Formula, System, Functional, Remark, Contribution of the assigned motion to the band [%]
Si(110) covered with hydrogen except at the reacting site, "band of the twist of SiH2 bonded to C and Ge (mixed with the rock of CH3 bonded to Si; one mode per cell) at the reacting site after the step SiH3CH3(g) → SiH2CH3* + H* (at two bonded surface atoms (bare Ge and bare Ge)), 1.3 nm² supercell", r2SCAN+rVV10, the product may have lower forms, 72
α-cristobalite SiO2(101) with 4.9 single silanols per nm², "band of the wag of OH2 bonded to Mg (mixed with the rock of OH2 bonded to Mg; skeletal bend at Si bonded to four O; one mode per cell) at the reacting site before the step Mg-O-H* + HfCl4 → Mg-O-HfCl3* + HCl (earlier: MgCp2 binds at O-H and loses Cp as CpH, then H2O replaces the grafted group's Cp with OH, releasing CpH), 1.6 nm² cell", r2SCAN+rVV10, "other bonds also changed, which the equation doesn't show", 28